DFT results

[rev-vdW-DF2] gaseous Zr(hmds)2(NMe2)Cl, from the P21/c crystal, 8 f.u. per primitive cell: dipole moment = 2.20 D, mean Zr-Cl bond length = 2.427 Å, mean Zr-N bond length = 2.065 Å
[ωB97X-D3(BJ)] gaseous Mo(C2H5)Br4I: dipole moment = 4.03 D
[rev-vdW-DF2] gaseous Fe2(C4H8Se2)(CO)6 (C4H8Se2 has SMILES CC(C[Se-])C[Se-]), from the crystal with space group Pnma, 4 formula units per primitive cell: dipole moment = 5.57 D, lowest harmonic wavenumber = 24 cm-1, mean Fe-C bond length = 1.768 Å, mean Fe-Se bond length = 2.382 Å, mean bridged Fe-Fe distance = 2.555 Å
[ωB97M-V without VV10//ωB97X-D3(BJ)] gaseous BBr3(NHMe2), name: tribromo(dimethylamine)boron: dipole moment = 6.48 D
[ωB97X-D3(BJ)] gaseous Mo(NH2)2F4: dipole moment = 5.94 D
[ωB97X-D3(BJ)] gaseous SiH(CH3)2(NH2): dipole moment = 0.55 D
[ωB97X-D3(BJ)] gaseous Cu(SiHCl2)(dmap), dmap: 1-dimethylamino-2-propoxide: dipole moment = 4.91 D
[rev-vdW-DF2] gaseous Sn(S2CNEt2)4, from the C2/c crystal, 2 f.u. per primitive cell: dipole moment = 3.94 D, lowest harmonic wavenumber = 13 cm-1, mean Sn-S bond length = 2.579 Å
[ωB97X-D3(BJ)] gaseous RhH(CH3O)(MeCp): dipole moment = 3.48 D
[ωB97X-D3(BJ)] gaseous Al(OSi(OSiH3)2(OCH(CH3)2))(CH3)2: dipole moment = 3.55 D
[ωB97M-V without VV10//ωB97X-D3(BJ)] gaseous Ru(acac)2(cod), name: bis(acetylacetonato)(1,5-cyclooctadiene)ruthenium: dipole moment = 0.78 D
[ωB97X-D3(BJ)] gaseous MoH(OC6H5)(MeCp)(CO)(NO): dipole moment = 4.55 D
[ωB97M-V without VV10//ωB97X-D3(BJ)] gaseous Ge(Me-amd)2, name: bis(N,N'-dimethylacetamidinato)germanium: dipole moment = 2.37 D
[ωB97X-D3(BJ)] gaseous RuHCl5 (remark: spin-contaminated; a species has a lower, rearranged form): dipole moment = 0.42 D
[ωB97X-D3(BJ)] gaseous Mo(NH2)3Cl: dipole moment = 3.65 D
[ωB97M-V without VV10//ωB97X-D3(BJ)] gaseous Te(NHMe)(NEtMe), name: (ethylmethylamido)(methylamido)tellurium: dipole moment = 1.67 D